WSn3S5Se3 (Pm) / rVV10 / average distance from the W site to its 6 nearest neighbors: 2.534 Å